Calculated properties

According to DFT-r2SCAN, La2CF [R-3m] has a width of the hyperbolic range of photon energy of 0.00 eV, a chroma C* of 4, a lightness L* of 54, a redness a* of -3, a yellowness b* of -2 and a least plasma energy over polarisations of 3.81 eV.
According to DFT-r2SCAN, RhCu₂Ga₇ [P4/mnc] has a width of the hyperbolic range of photon energy of 0.00 eV, a chroma C* of 2, a lightness L* of 85, a redness a* of -1, a yellowness b* of -2 and a least plasma energy over polarisations of 3.24 eV.
According to DFT-r2SCAN, gamma′-Fe₃NiN has a width of the hyperbolic range of photon energy of 0.00 eV, a chroma C* of 4, a lightness L* of 74.5, a redness a* of -4, a yellowness b* of 0.0 and a least plasma energy over polarisations of 3.68 eV.
At the DFT-r2SCAN level, D03 TaW₃ shows a width of the hyperbolic range of photon energy of 0.00 eV, a chroma C* of 4, a lightness L* of 78, a redness a* of 3, a yellowness b* of 1 and a least plasma energy over polarisations of 7.05 eV.
According to r2SCAN+rVV10, Y₅AlTe₄ [I4/m] has a width of the hyperbolic range of photon energy of 0.00 eV, a chroma C* of 6, a lightness L* of 65, a redness a* of -2, a yellowness b* of 6 and a least plasma energy over polarisations of 3.25 eV.
At the r2SCAN+rVV10 level, Nb₅Co [Cmmm] shows a width of the hyperbolic range of photon energy of 0.00 eV, a chroma C* of 4, a lightness L* of 84, a redness a* of 0.00, a yellowness b* of 4 and a least plasma energy over polarisations of 5.47 eV.
At the DFT-r2SCAN level, SmAuGa₃ [I4mm] shows a width of the hyperbolic range of photon energy of 0.00 eV, a chroma C* of 3, a lightness L* of 83, a redness a* of -1, a yellowness b* of 3 and a least plasma energy over polarisations of 3.81 eV.
At the DFT-r2SCAN level, Sc4GeSe3 [C2/m] shows a width of the hyperbolic range of photon energy of 0.00 eV, a chroma C* of 6, a lightness L* of 66, a redness a* of -5, a yellowness b* of 3 and a least plasma energy over polarisations of 3.89 eV.
According to DFT-r2SCAN, CaMgSn [Pnma] has a width of the hyperbolic range of photon energy of 0.00 eV, a chroma C* of 5, a lightness L* of 81, a redness a* of -5, a yellowness b* of 0.0 and a share of sunlight that a flat surface absorbs of 48 %.
According to DFT-r2SCAN, Ta2AlC MAX phase [P63/mmc] has a width of the hyperbolic range of photon energy of 0.00 eV, a chroma C* of 5, a lightness L* of 72.5, a redness a* of 3, a yellowness b* of 4 and a least plasma energy over polarisations of 2.47 eV.
At the DFT-r2SCAN level, FeSiB [C2/m] shows a width of the hyperbolic range of photon energy of 0.00 eV, a chroma C* of 2, a lightness L* of 76, a redness a* of 0.00, a yellowness b* of 1 and a least plasma energy over polarisations of 0.78 eV.
At the DFT-r2SCAN level, Zr₂SiSb₃ [P2₁/m] shows a width of the hyperbolic range of photon energy of 0.02 eV, a chroma C* of 1, a lightness L* of 77, a redness a* of -1, a yellowness b* of -1 and a least plasma energy over polarisations of 1.33 eV.
At the DFT-r2SCAN level, Ca₂Cu₃Ga₆ [R3̄c] shows a width of the hyperbolic range of photon energy of 0.00 eV, a chroma C* of 2, a lightness L* of 84, a redness a* of 0.00, a yellowness b* of -2 and a least plasma energy over polarisations of 3.03 eV.
According to DFT-r2SCAN, Co₂N [Pnnm] has a width of the hyperbolic range of photon energy of 0.00 eV, a chroma C* of 4, a lightness L* of 82, a redness a* of 0.00, a yellowness b* of 4 and a share of sunlight that a flat surface absorbs of 39 %.
According to r2SCAN+D4, Ag₃Al₄ [R3̄m] has a width of the hyperbolic range of photon energy of 0.00 eV, a chroma C* of 0.0, a lightness L* of 91, a redness a* of 0.00, a yellowness b* of 0.0 and a least plasma energy over polarisations of 5.86 eV.
According to DFT-r2SCAN, CuTa₂Te₄ [Pm] has a width of the hyperbolic range of photon energy of 0.00 eV, a chroma C* of 3, a lightness L* of 66, a redness a* of 2, a yellowness b* of -2 and a least plasma energy over polarisations of 1.52 eV.
According to DFT-r2SCAN, SrIrIn₄ [Pmma] has a width of the hyperbolic range of photon energy of 0.00 eV, a chroma C* of 3, a lightness L* of 83, a redness a* of -2, a yellowness b* of 3 and a least plasma energy over polarisations of 2.96 eV.
At the DFT-r2SCAN level, Pd₅Se [C2/m] shows a width of the hyperbolic range of photon energy of 0.00 eV, a chroma C* of 4, a lightness L* of 82, a redness a* of 1, a yellowness b* of 4 and a least plasma energy over polarisations of 3.59 eV.
According to r2SCAN+rVV10, orthorhombic BiMnO₃ has a width of the hyperbolic range of photon energy of 0.00 eV, a chroma C* of 8, a lightness L* of 49, a redness a* of 0.00, a yellowness b* of -8 and a least plasma energy over polarisations of 2.64 eV.
According to DFT-r2SCAN, LaCoSb₂ [P4/nmm] has a width of the hyperbolic range of photon energy of 0.00 eV, a chroma C* of 3, a lightness L* of 73.2, a redness a* of 0.00, a yellowness b* of 3 and a least plasma energy over polarisations of 1.19 eV.
At the DFT-r2SCAN level, Hg₂GeSiAs₄ [I4̄] shows a width of the hyperbolic range of photon energy of 0.00 eV, a chroma C* of 7, a lightness L* of 70, a redness a* of 6, a yellowness b* of -3 and a share of sunlight that a flat surface absorbs of 56 %.
At the r2SCAN+rVV10 level, Dy₃Se₂ [R3̄m] shows a width of the hyperbolic range of photon energy of 0.00 eV, a chroma C* of 19, a lightness L* of 74, a redness a* of 3, a yellowness b* of 19 and a least plasma energy over polarisations of 2.78 eV.
At the DFT-r2SCAN level, Pd₅Al₂ [Ibam] shows a width of the hyperbolic range of photon energy of 0.00 eV, a chroma C* of 2, a lightness L* of 79, a redness a* of 0.00, a yellowness b* of 2 and a least plasma energy over polarisations of 4.35 eV.
According to DFT-r2SCAN, Sc₁₂MgNi₆ [Im3̄] has a width of the hyperbolic range of photon energy of 0.00 eV, a chroma C* of 3, a lightness L* of 79, a redness a* of -2, a yellowness b* of 2 and a least plasma energy over polarisations of 1.55 eV.